Within r2SCAN meta-GGA, BaSn2Ge2 in I4/mmm is found to have a mean density of states in a window of roughly ±0.2 eV centred on E_F of 0.372 states/eV per atom.
Within DFT (PBEsol), Sr5Ca in Pmmn, #59 is found to have a calculated band-gap energy of 0.0 eV.
Within r²SCAN+D3(BJ), Mg2BrI3 in Pm, #6 is found to have a lattice constant a of 6.807 Å, a b of 4.084 Å and a c-axis lattice parameter of 7.048 Å.
Within DFT (PBEsol), BeZn3Se4(100) in I-42m, #121 (film thickness 5.5 Å) is found to have a specific surface energy of 1.1 J/m².